[r2SCAN+rVV10] tetragonal Sr4As2O in I4/mmm, #139: average volume per atom = 27 A^3/atom
[r2SCAN] monoclinic Y6Se2S in P21/c, #14: ρ = 5.05 g/cm3, E_hull (compound itself excluded from the hull) = 80 meV/atom, cohesive energy of the solid = 4.96 eV per atom, DOS at the Fermi level = 0.63 per eV per atom